Calculated properties

At the GW (G₀W₀@PBEsol) level, AlCl₃ (C2/m) (+1.5% biaxial strain in the (001) plane) shows a computed Eg^dir of 7.830 eV.

According to LAK, SnTiPbBaO₆ (Aem2) (remark: doubtful: it includes the strain energy of another functional's geometry) has a formation energy from the elements of -2.55 eV atom⁻¹.

At the r2SCAN level, β-K₂CO₃ (C2/c) shows a minimum first-shell distance around O of 1.297 Å and a longest center-to-vertex distance in the O coordination polyhedron of 1.297 Å.

According to PBEsol+D3(BJ), PbSrCl₄ (P4/nmm) (remark: doubtful: it includes the strain energy of another functional's geometry) has a formation energy from the elements of -1.82 eV atom⁻¹.